InTe, 2D slab | PBE0@PBE | ionisation energy 6.1 eV
ThTe2I2, sheet | BLYP | ionisation energy 5.3 eV
CoCl2, 2D slab | HSE06 hybrid DFT | ionisation energy 7.8 eV
CaBr2, 2D slab, using the PbBr2 cell parameters | PBE0@PBE | ionisation energy 8.7 eV
SnO2, 2D slab | r2SCAN meta-GGA | ionisation energy 8.7 eV
BiSb3Te6, sheet, +3% biaxial strain in its plane | RPBE+D3 | ionisation energy 5.0 eV
ScSbSe3, 2D slab | HSE06 hybrid DFT (remark: doubtful) | ionisation energy 5.3 eV
InSe, 2D slab, under an in-plane biaxial strain of +1.2% | vdW-DF-C09 | ionisation energy 6.0 eV